First-principles data

[GFN1-xTB (tight binding)] In4P3As [P3m1]: elastic constant C44 = 17.04 GPa, Poisson's ratio (Hill average) = 0.344, Vickers hardness (empirical estimate) = 3.343 GPa, longitudinal speed of sound in a polycrystal = 4.395 km/s, transverse speed of sound in a polycrystal = 2.142 km/s, elastic Debye temperature = 238.9 K
[MACE-MPA-0 (machine-learned potential)] Pd2PtMg3 [#123] (remark: doubtful: it relaxed to a cell whose proportions differ from the given one's by over 8%): elastic constant C44 = 61.92 GPa, Poisson's ratio (Hill average) = 0.359, longitudinal speed of sound in a polycrystal = 4.029 km/s, transverse speed of sound in a polycrystal = 1.891 km/s, elastic Debye temperature = 251.6 K
[PET-OMAD-S (machine-learned potential)] TaHf2C2 [#166]: elastic constant C44 = 119.6 GPa, Poisson's ratio (Hill average) = 0.237, longitudinal speed of sound in a polycrystal = 5.137 km/s, transverse speed of sound in a polycrystal = 3.017 km/s, elastic Debye temperature = 414.5 K
[MACE-MPA-0 (machine-learned potential)] AuNiRh4 [#123]: elastic constant C44 = 95.19 GPa, Poisson's ratio (Hill average) = 0.315, longitudinal speed of sound in a polycrystal = 4.940 km/s, transverse speed of sound in a polycrystal = 2.566 km/s, elastic Debye temperature = 352.0 K
[DFT-PBEsol] In4GeSb2S [#121]: elastic constant C44 = 26.29 GPa, Poisson's ratio (Hill average) = 0.305, longitudinal speed of sound in a polycrystal = 3.653 km/s, transverse speed of sound in a polycrystal = 1.933 km/s, elastic Debye temperature = 204.8 K
[DFT (LDA)] In2Ga2As3Sb [P3m1]: elastic constant C44 = 23.92 GPa, Poisson's ratio (Hill average) = 0.291, Vickers hardness (empirical estimate) = 4.305 GPa, longitudinal speed of sound in a polycrystal = 4.142 km/s, transverse speed of sound in a polycrystal = 2.248 km/s, elastic Debye temperature = 251.0 K
[optPBE-vdW] Cu3PSe4 [I-42m]: elastic constant C44 = 34.10 GPa, Poisson's ratio (Hill average) = 0.324, longitudinal speed of sound in a polycrystal = 4.233 km/s, transverse speed of sound in a polycrystal = 2.162 km/s, elastic Debye temperature = 258.7 K
[DFT-PBEsol] BaRh3Sn2 [P6/mmm]: elastic constant C44 = 71.13 GPa, Drude plasma energy (mean over directions) = 4.306 eV, Drude plasma energy (in the basal plane) = 2.840 eV, Drude plasma energy (along c) = 6.283 eV, resistivity times mean free path, ρλ (mean over directions) = 18.20 10⁻¹⁶ Ω m², resistivity times mean free path, ρλ (in the basal plane) = 32.62 10⁻¹⁶ Ω m²